Simulation summary

At the rVV10 level, phenanthrene (C₁₄H₁₀) (at 3 GPa) (remark: doubtful: the cell isn't fully relaxed) shows a lowest zone-center optical phonon frequency (negative if imaginary) of 48.43 1/cm. At the SevenNet-0 (machine-learned potential) level, CaRhCoSnSi (space group No. 44) (remark: without LO-TO splitting) shows an ω_max(Γ) of 399 1/cm. According to r2SCAN-L, TiNb2Mo (space group Immm) has a volume of 17.2 Å3/atom. According to r²SCAN, TaMoAsBi (space group No. 44) has a formation enthalpy of 0.16 eV/atom. At the PBEsol level, Ca2SbPO6 (space group Cmcm) shows an orientationally averaged effective hole mass (harmonic average) of 3.191 m_0. According to PBEsol, CuInGeS4 (space group I-4) has a K_0 of 41 GPa. According to PBEsol, cubic titanium trialuminide (biaxially strained by +1.5% in the (001) plane) has a volume of 15.7 Å3/atom. At the AM05 level, SiGe (space group P-4m2) shows a volume of 21.5 Å3/atom. At the BEEF-vdW level, TiVPtS₆ (space group No. 8) (biaxially strained by -3% in the (010) plane) shows a maximum local spin moment of 1.024 μB, an E_strain of 8.550 meV per atom and a half-trace of the in-plane stress tensor (compression negative) of -2.163 GPa. At the TASK level, CaLi₂SiTe₄ (space group No. 121) shows an orientationally averaged effective hole mass (harmonic average) of 0.413 m_0. At the vdW-DF2 level, CaRhFeP₂ (space group No. 119) (remark: doubtful: it relaxed to a cell whose proportions differ from the given one's by over 8%) shows a computed band gap of 0.00 eV. At the r2SCAN+D3(BJ) level, C6H6O4 (space group P21) (at 4 GPa) shows an orientationally averaged effective hole mass (harmonic average) of 2.419 m_0. At the r²SCAN level, Sc4P2SbAsO16 (space group Immm) shows a volume of 10.4 Å3/atom. At the PET-OMAD-S (machine-learned potential) level, Ba₃Al₂In₄ (space group No. 12) shows a formation enthalpy of -0.38 eV/atom. According to PBEsol, SrLaGa₈ (space group No. 12) (biaxially strained by +1.5% in the (001) plane) has a N(E) within ~0.2 eV of E_F of 0.345 states/eV per atom, an E_strain of 2.507 meV per atom and a half-trace of the in-plane stress tensor (compression negative) of 1.017 GPa. At the SevenNet-l3i5 (machine-learned potential) level, CdPb₂ZnO₄ (space group No. 44) (at 5 GPa) shows a volume of 16.5 Å3/atom. According to HSEsol, cubic perovskite GeTiO₃ has a computed E_g (direct) of 3.103 eV and a median optical excitation energy of 5.701 eV. At the PBEsol level, LiSmS₂ (space group No. 166) shows a volume of 20.4 Å3/atom. At the r²SCAN level, Ti4CdC3 (space group P63/mmc) shows a volume of 12.6 Å3/atom. According to SCAN, VZrPt₂S₈ (space group No. 156) (at 1.5 GPa) has a total magnetic moment per atom of 0.09 μ_B/atom. According to MACE-MPA-0 (machine-learned potential), BaAl₂TiO₆ (space group No. 146) (R3 configuration, 67% heteroatomic pairs) has a formation enthalpy of -3.13 eV/atom. According to MACE-MPA-0 (machine-learned potential), Sr₈AuN₄ (space group No. 166) ([112̄0], [0001] shear strain component = +2.4%) has an E_strain of 0.548 meV per atom and a shearing stress (τ) of 0.253 GPa. At the PBEsol level, Cr₃NbZr₂N₆ (space group No. 156) shows a formation enthalpy of -1.09 eV/atom. According to r²SCAN, NbNi₇ (space group No. 225) has a N(E) within ~0.2 eV of E_F of 0.883 states/eV per atom, a spin polarization near the Fermi level of -74.51 % and a maximum local spin moment of 0.974 μB. According to MACE-MPA-0 (machine-learned potential), ScMn₃Ag₁₂ (space group No. 123) (remark: not the ground state) has a G_Hill of 25.14 GPa, a polycrystalline Young's modulus (Hill) of 68.46 GPa, an elastic stiffness constant C11 of 98.43 GPa, an elastic stiffness constant C12 of 71.79 GPa, an elastic stiffness constant C13 of 75.68 GPa and an elastic stiffness constant C33 of 99.32 GPa. According to optB86b-vdW, AsSe₂ (space group No. 166) has a volume of 23.0 Å3/atom. According to EAM (force field), TaTi₅Fe₂ (space group No. 115) (remark: doubtful: the cell is unstable against strain in DFT) has a G_Hill of 43.60 GPa, a polycrystalline Young's modulus (Hill) of 118.1 GPa, an elastic stiffness constant C11 of 274.5 GPa, an elastic stiffness constant C12 of 63.13 GPa, an elastic stiffness constant C13 of 64.42 GPa and an elastic stiffness constant C33 of 283.8 GPa. According to HSE06, KBaSb (space group No. 216) has a Poisson's ratio ν_H in the Hill approximation of 0.282, a polycrystalline longitudinal elastic wave velocity v_l of 3.109 km s⁻¹, a polycrystalline transverse sound velocity of 1.714 km s⁻¹ and a Θ_D (elastic) of 158.0 K. According to HSE06, ScNi₂TaO₆ (space group No. 146) has a Θ_D (elastic) of 538.9 K. According to PBEsol, Heusler NbRu₂Al has a Poisson's ratio ν_H in the Hill approximation of 0.284, a polycrystalline longitudinal elastic wave velocity v_l of 6.686 km s⁻¹, a polycrystalline transverse sound velocity of 3.670 km s⁻¹ and a Θ_D (elastic) of 501.1 K. According to HSE06, InGa₂BSb₄ (space group No. 115) has a computed E_g (direct) of 0.258 eV. According to PBEsol, ZrTa2Fe3 (space group P4/mmm) (+2.4% biaxial strain in the (001) plane) has an a of 3.115 Å, a lattice parameter c of 9.080 Å, a mass per unit volume of 11.70 g/cc, an average nearest-neighbour interatomic distance of 2.642 Å, a minimum first-shell distance around Fe of 2.611 Å and a maximum distance from Fe to its first-shell neighbors of 3.115 Å.